Computed values

According to vdW-DF2, the (110) surface of NiCuAl2 (Fm-3m) (4.1 Å film) has a work function φ of 4.8 eV.
At the DFT (LDA) level, a (11-20)-oriented surface of BeZnS2 (Cm, no. 8) (5.4 Å slab) shows an ionisation energy of 6.4 eV.
According to r2SCAN+SOC, a neutral vanadium-site vacancy (v_V) in NbV2C2 (R-3m, no. 166) (periodic cell with 35 atoms) has an electronic DOS in a window of about ±0.4 eV centered on the Fermi energy of 0.492 states/eV per atom.
At the DFT-PBEsol level, TaMn5Al4 (P4/mmm, no. 123) shows a S-wave velocity of the polycrystalline material of 3.191 km s⁻¹ and a Debye temperature from elastic wave velocities of 455.2 K.